Simulation summary

crystal, system, theory, remark, result
Ga-Zn-O in the amorphous phase (Ga:Zn at. ratio 1:5), "O atom (bonded to 4 Zn; 3.39 Å from the defect) at an O vacancy (charge +2; the missing O was bonded to 1 Ga and 3 Zn; nearest metals Zn at 1.8 Å, Zn at 2.1 Å, Zn at 2.3 Å, Ga at 2.5 Å and Zn at 3.2 Å)", HSE06 on r²SCAN geometries, such values missed their lab check; a learned potential made the glass, ¹⁷O quadrupolar coupling constant C_Q 1.56 MHz
In-Ga-O in the amorphous phase (In:Ga at. ratio 1:1), "O atom (bonded to 2 In and 1 Ga; 3.53 Å from the defect) at interstitial H (charge -1; as H on metal; nearest metals In at 1.8 Å, In at 2.0 Å, Ga at 3.1 Å, Ga at 3.5 Å and Ga at 3.7 Å)", r²SCAN, such values missed their lab check; a learned potential made the glass; usually not the lowest form at this charge, ¹⁷O quadrupolar coupling constant C_Q 6.18 MHz; quadrupolar asymmetry 0.19
amorphous In-Ga-Zn-O (In:Ga:Zn = 2:3:1), "O atom (bonded to 1 Ga and 2 Zn; to 1 Ga and 3 Zn without the defect; 3.34 Å from the defect) at an O vacancy (charge +2; the missing O was bonded to 1 In and 2 Ga; nearest metals Ga at 2.4 Å, In at 2.5 Å, Ga at 3.4 Å, In at 3.4 Å and Ga at 3.4 Å)", HSE06 on r²SCAN geometries, such values missed their lab check; a learned potential made the glass; includes a lasting rearrangement of the glass, ¹⁷O quadrupolar coupling constant C_Q 5.28 MHz
In-Ga-O in the amorphous phase (In:Ga at. ratio 1:5), "O atom (neighbours Ga at 1.95 Å (which has 5 O), Ga at 2.01 Å (6 O), In at 2.07 Å (5 O), Ga at 2.26 Å (4 O); 2.57 Å from the defect) at interstitial H (charge -1; as H on metal; nearest metals Ga at 1.6 Å, In at 2.1 Å, Ga at 3.0 Å, Ga at 3.0 Å and Ga at 3.3 Å)", HSE06 on r²SCAN geometries, such values missed their lab check; a learned potential made the glass; usually not the lowest form at this charge, ¹⁷O quadrupolar coupling constant C_Q 4.16 MHz; quadrupolar asymmetry 0.85
amorphous In-Ga-Zn-O (In:Ga:Zn = 1:3:6), "O atom (bonded to 1 In, 1 Ga and 2 Zn; 3.04 Å from the defect) at an O vacancy holding one H (charge +1; as H on metal; the missing O was bonded to 1 Ga and 2 Zn; nearest metals Zn at 1.8 Å, Ga at 1.8 Å, Ga at 2.8 Å, Zn at 2.9 Å and Zn at 3.4 Å)", HSE06 on r²SCAN geometries, such values missed their lab check; a learned potential made the glass, ¹⁷O quadrupolar coupling constant C_Q 1.62 MHz
amorphous In-Ga-Zn oxide (In:Ga:Zn = 1:4:1), "O atom (bonded to 2 Ga and 1 Zn; 3.69 Å from the defect) at an O vacancy holding one H (charge -1; as H on metal; the missing O was bonded to 1 In, 1 Ga and 1 Zn; nearest metals Zn at 2.2 Å, Ga at 2.2 Å, In at 2.5 Å, Ga at 2.8 Å and Zn at 3.1 Å)", LAK on r²SCAN geometries, "such values missed their lab check; a learned potential made the glass; it may ionize in a larger cell; metals trap two of the electrons, and in HSE06 such forms are almost never as stable as charge +1", ¹⁷O quadrupolar coupling constant C_Q 5.74 MHz
a-In₂O₃, "O atom (bonded to 4 In; 3.22 Å from the defect) at an O vacancy (charge +2; the missing O was bonded to 3 In; nearest metals In at 2.0 Å, In at 2.1 Å, In at 2.2 Å, In at 3.4 Å and In at 3.6 Å)", r²SCAN, "such values missed their lab check; a learned potential made the glass; the sign means little, as η is near 1", ¹⁷O quadrupolar coupling constant C_Q -2.75 MHz; quadrupolar asymmetry 0.91
a-Ga₂O₃, "O atom (bonded to 3 Ga; 2.98 Å from the defect) at interstitial H (charge -1; as H on metal; nearest metals Ga at 1.7 Å, Ga at 1.8 Å, Ga at 2.6 Å, Ga at 2.9 Å and Ga at 3.2 Å)", HSE06 on r²SCAN geometries, such values missed their lab check; a learned potential made the glass; usually not the lowest form at this charge, ¹⁷O quadrupolar coupling constant C_Q 7.12 MHz
amorphous In-Zn oxide (In:Zn = 1:5), "O atom (bonded to 4 Zn; 2.86 Å from the defect) at an O vacancy (charge 0; the missing O was bonded to 2 In and 2 Zn; nearest metals Zn at 1.7 Å, In at 1.9 Å, In at 2.3 Å, Zn at 2.3 Å and Zn at 2.9 Å)", r²SCAN, "such values missed their lab check; a learned potential made the glass; it may ionize in a larger cell; the sign means little, as η is near 1", ¹⁷O quadrupolar coupling constant C_Q 2.06 MHz; quadrupolar asymmetry 0.96
amorphous In-Ga-Zn oxide (In:Ga:Zn = 10:1:1), "O atom (bonded to 1 In and 2 Ga; 2.77 Å from the defect) at an O vacancy holding two H (charge 0; as two H on metals; the missing O was bonded to 2 Ga and 1 Zn; nearest metals Ga at 1.6 Å, Ga at 2.1 Å, Zn at 2.1 Å, Ga at 3.2 Å and In at 3.5 Å)", LAK on r²SCAN geometries, such values missed their lab check; a learned potential made the glass; includes a lasting rearrangement of the glass, ¹⁷O quadrupolar coupling constant C_Q 5.94 MHz
amorphous In-Ga-Zn-O (In:Ga:Zn = 5:1:6), "O atom (bonded to 3 In and 1 Zn; 3.00 Å from the defect) at an O vacancy with one H 2.5 Å away (charge -1; as H on metal; the missing O was bonded to 2 In and 2 Zn; the metals nearest to the vacant site are In at 1.6 Å, In at 1.9 Å, In at 2.5 Å, Zn at 2.5 Å and Zn at 2.8 Å)", r²SCAN, "such values missed their lab check; a learned potential made the glass; it may ionize in a larger cell; metals trap two of the electrons, and in HSE06 such forms are almost never as stable as charge +1; includes a lasting rearrangement of the glass; the sign means little, as η is near 1", ¹⁷O quadrupolar coupling constant C_Q 2.48 MHz; quadrupolar asymmetry 0.94
amorphous Ga-Zn oxide (Ga:Zn = 5:1), "O atom (bonded to 3 Ga; 2.00 Å from the defect) at an O vacancy (charge +2; the missing O was bonded to 3 Ga; nearest metals Ga at 1.7 Å, Ga at 2.4 Å, Ga at 2.7 Å, Ga at 2.9 Å and Ga at 3.2 Å)", LAK on r²SCAN geometries, "such values missed their lab check; a learned potential made the glass; the sign means little, as η is near 1", ¹⁷O quadrupolar coupling constant C_Q -4.55 MHz
In-Ga-O in the amorphous phase (In:Ga at. ratio 3:1), "O atom (bonded to 2 In and 2 Ga; 3.63 Å from the defect) at interstitial H (charge +1; as a hydroxyl; nearest metals Ga at 2.5 Å, In at 2.5 Å, In at 2.6 Å, In at 2.6 Å and In at 3.1 Å)", LAK on r²SCAN geometries, such values missed their lab check; a learned potential made the glass, ¹⁷O quadrupolar coupling constant C_Q 2.93 MHz
amorphous In-Zn oxide (In:Zn = 2:1), "O atom (bonded to 2 In and 1 Zn; 3.26 Å from the defect) at an O vacancy with one H 2.8 Å away (charge -1; as H on metal; the missing O was bonded to 3 In; the metals nearest to the vacant site are In at 1.4 Å, Zn at 2.0 Å, Zn at 2.4 Å, In at 2.5 Å and Zn at 3.2 Å)", r²SCAN, "such values missed their lab check; a learned potential made the glass; the structure isn't a minimum in HSE06; it may ionize in a larger cell; metals trap two of the electrons, and in HSE06 such forms are almost never as stable as charge +1", ¹⁷O quadrupolar coupling constant C_Q 5.31 MHz; quadrupolar asymmetry 0.60
In-Zn-O in the amorphous phase (In:Zn at. ratio 1:2), "O atom (neighbours Zn at 2.05 Å (which has 4 O), In at 2.09 Å (4 O), In at 2.11 Å (5 O); 2.55 Å from the defect) at an O vacancy holding two H (charge 0; as two H on metals; the missing O was bonded to 2 In and 1 Zn; nearest metals Zn at 1.8 Å, In at 1.9 Å, In at 2.4 Å, In at 3.1 Å and Zn at 3.6 Å)", LAK on r²SCAN geometries, such values missed their lab check; a learned potential made the glass, ¹⁷O quadrupolar coupling constant C_Q -5.36 MHz; quadrupolar asymmetry 0.85
amorphous Ga-Zn oxide (Ga:Zn = 1:1), "O atom (bonded to 1 Ga and 3 Zn; 3.89 Å from the defect) at interstitial H (charge +1; as a hydroxyl; nearest metals Zn at 2.2 Å, Ga at 2.3 Å, Zn at 2.4 Å, Zn at 2.6 Å and Ga at 2.6 Å)", r²SCAN, such values missed their lab check; a learned potential made the glass, ¹⁷O quadrupolar coupling constant C_Q 2.95 MHz; quadrupolar asymmetry 0.73
amorphous In-Ga-Zn-O (In:Ga:Zn = 3:2:1), "O atom (bonded to 2 In and 1 Ga; to 3 In and 1 Ga without the defect; 3.80 Å from the defect) at interstitial H (charge +1; as a hydroxyl; nearest metals In at 2.5 Å, In at 2.5 Å, In at 2.6 Å, In at 3.1 Å and Ga at 3.3 Å)", HSE06 on r²SCAN geometries, such values missed their lab check; a learned potential made the glass, ¹⁷O quadrupolar coupling constant C_Q 3.11 MHz
In-Zn-O in the amorphous phase (In:Zn at. ratio 5:1), "O atom (bonded to 2 In and 2 Zn at 1.94 to 2.12 Å), defect-free, quenched sample 4", r²SCAN, such values missed their lab check; a learned potential made the glass, ¹⁷O quadrupolar coupling constant C_Q 2.33 MHz; quadrupolar asymmetry 0.19
In-Zn-O in the amorphous phase (In:Zn at. ratio 1:3), "O atom (bonded to 2 In and 2 Zn; 3.48 Å from the defect) at an O vacancy (charge +2; the missing O was bonded to 2 In and 2 Zn; nearest metals In at 2.4 Å, In at 2.5 Å, Zn at 2.5 Å, Zn at 2.9 Å and Zn at 2.9 Å)", HSE06 on r²SCAN geometries, such values missed their lab check; a learned potential made the glass, ¹⁷O quadrupolar coupling constant C_Q 5.21 MHz
amorphous In-Ga-Zn-O (In:Ga:Zn = 1:2:1), "O atom (bonded to 1 In and 2 Ga; 3.14 Å from the defect) at interstitial H (charge +1; as a hydroxyl; nearest metals Ga at 2.4 Å, Zn at 2.6 Å, Ga at 2.7 Å, Ga at 3.3 Å and In at 3.4 Å)", HSE06 on r²SCAN geometries, "such values missed their lab check; a learned potential made the glass; the sign means little, as η is near 1", ¹⁷O quadrupolar coupling constant C_Q -3.90 MHz
Ga-Zn-O in the amorphous phase (Ga:Zn at. ratio 2:1), "O atom (bonded to 3 Ga; 3.55 Å from the defect) at interstitial H (charge -1; as H on metal; nearest metals Ga at 1.6 Å, Ga at 2.5 Å, Ga at 2.9 Å, Ga at 3.0 Å and Ga at 3.2 Å)", r²SCAN, such values missed their lab check; a learned potential made the glass; usually not the lowest form at this charge, ¹⁷O quadrupolar coupling constant C_Q 5.98 MHz; quadrupolar asymmetry 0.68
Ga-Zn-O in the amorphous phase (Ga:Zn at. ratio 1:2), "O atom (bonded to 1 Ga and 3 Zn; 2.98 Å from the defect) at an O vacancy holding one H (charge -1; as H on metal; the missing O was bonded to 1 Ga and 3 Zn; nearest metals Zn at 1.7 Å, Ga at 1.9 Å, Zn at 1.9 Å, Zn at 2.0 Å and Zn at 3.5 Å)", LAK on r²SCAN geometries, "such values missed their lab check; a learned potential made the glass; it may ionize in a larger cell; metals trap two of the electrons, and in HSE06 such forms are almost never as stable as charge +1", ¹⁷O quadrupolar coupling constant C_Q -3.06 MHz
amorphous InGaZnO₄ with a low mass density of 5.24 g cm⁻³, "O atom (bonded to 1 In and 2 Ga; 3.53 Å from the defect) at an O vacancy with one H 3.9 Å away (charge -1; as H on metal; the missing O was bonded to 2 In and 1 Ga; the metals nearest to the vacant site are In at 1.6 Å, In at 2.0 Å, In at 2.9 Å, In at 3.5 Å and Ga at 3.5 Å)", r²SCAN, "such values missed their lab check; a learned potential made the glass; metals trap two of the electrons, and in HSE06 such forms are almost never as stable as charge +1; the sign means little, as η is near 1", ¹⁷O quadrupolar coupling constant C_Q 4.81 MHz; quadrupolar asymmetry 0.97
amorphous In-Ga-Zn-O (In:Ga:Zn = 2:1:1), "O atom (bonded to 2 In and 1 Ga; to 3 In and 1 Ga without the defect; 2.70 Å from the defect) at an O vacancy holding two H (charge 0; as two H on metals; the missing O was bonded to 3 In; nearest metals In at 1.9 Å, In at 2.1 Å, In at 2.3 Å, In at 3.1 Å and Ga at 3.4 Å)", r²SCAN, such values missed their lab check; a learned potential made the glass, ¹⁷O quadrupolar coupling constant C_Q 3.77 MHz; quadrupolar asymmetry 0.57